{"compound": "bare Si0.5Ge0.5(100), with buckled dimers (p(2×2))", "system": "etch step (*Ge)2(*SiBr)GeBr → (*Ge)2GeBr2 + *Si (Br moving from its neighbour; once the site has reacted with 1 Br2), 1.22 nm² cell", "method": "HSE06-D3(BJ)//r2SCAN+rVV10", "remark": "r2SCAN+rVV10 missed its lab check on barriers; a higher saddle may lie on the way; one random arrangement of the alloy; other bonds change too; the product isn't quite the equation's; the saddle covers only a later part of the step; the saddle covers only part of the step", "transition-state energy relative to the final state, ETS − EFS [eV]": 0.23}
{"compound": "Si(111), with one Cl on each top Si atom", "system": "etch step (*Si)3SiCl + Cl(g) → (*Si)2SiCl2 + *Si• (Cl• breaking the Si-Si back bond), 1.15 nm² cell", "method": "rev-vdW-DF2//r2SCAN+rVV10", "remark": "r2SCAN+rVV10 missed its lab check on barriers; its electronic state is in doubt; semilocal DFT tends to lower or remove radicals' barriers; the etchant has already bound at the start; the saddle covers only part of the step; the saddle may be that of another motion", "transition-state energy relative to the final state, ETS − EFS [eV]": -0.05}
{"compound": "β-Si3N4(0001) with 6.0 NH2 and 6.0 NH per nm²", "system": "etch step (*N)2(*NH)SiCl + H2O(g) → (*N)2SiCl(OH)···*NH2 (H2O adding across the Si-N back bond (to *NH)), 1.50 nm² cell", "method": "HSE06-D3(BJ)//r2SCAN+rVV10", "remark": "r2SCAN+rVV10 missed its lab check on barriers; other bonds change too; the product isn't quite the equation's", "back-reaction barrier [eV]": 2.50}
{"compound": "α-quartz SiO2(0001) with 9.7 F per nm²", "system": "etch step (*O)2SiF2 + ClF3(g) → (*O)SiF3 + *OClF2 (ClF3 breaking the Si-O back bond), 1.44 nm² cell", "method": "ωB97M-V//r2SCAN+rVV10", "remark": "r2SCAN+rVV10 missed its lab check on barriers; a lower path may exist; other bonds change too", "transition-state energy relative to the final state, ETS − EFS [eV]": 0.61}